MoCl$_{4}$* → MoCl$_{3}$* + Cl* on Mo(110) precovered with 10.7 H/nm², simulation cell of 1.12 nm² in the surface plane; harmonic transition-state theory on RPBE//rev-vdW-DF2 (remark: it may split as it lands; may be too fast, as any rise to the separated fragments isn't counted); log10 of the forward rate constant in s⁻¹ (200 °C): 9.9; log10 of the forward rate constant in s⁻¹ (300 °C): 10.4; log10 of the forward rate constant in s⁻¹ (400 °C): 10.7
conversion of adsorbed cyclic CCHCHCHCH into adsorbed CHCHCHCCH on NiSi$_{2}$(111) with Si termination; harmonic transition-state theory on r2SCAN+rVV10//rev-vdW-DF2 (remark: the same calculation in rev-vdW-DF2 missed its lab check on barriers); log10 of the forward rate constant in s⁻¹ (200 °C): -7.9; log10 of the forward rate constant in s⁻¹ (300 °C): -4.1; log10 of the forward rate constant in s⁻¹ (400 °C): -1.5; log10 of the backward rate constant in s⁻¹ (300 °C): 2.1